DFT results

crystal  symmetry  system  theory  remark  result  expt.
potassium silver telluride K₅AgTe₃  P6̄2m  -  DFT-r2SCAN  -  lowest zone-center optical phonon frequency (negative if imaginary) 17.42 cm^-1  -
GeSiO4  Fmmm  at 16 GPa  DFT-r2SCAN  -  longest O–X distance (X = first-shell neighbor) 1.672 Å; relative change in volume ΔV/V0 -11.20 %  -
copper oxide CuO  P4₂/mmc  -  DFT-r2SCAN  doubtful: it includes the strain energy of another functional's geometry  ΔEf -0.7 eV atom⁻¹  CuO (monoclinic, C2/c): formation enthalpy -155 kJ/mol (298 K)
TaNb2P3  Cm  Cm order with 50% unlike pairs  DFT-PBEsol  -  N(E) within ~0.4 eV of EF 0.225 states/eV per atom; relative energy vs. the Cm ordering with 25% heteroatomic pairs -0.232 meV per atom  -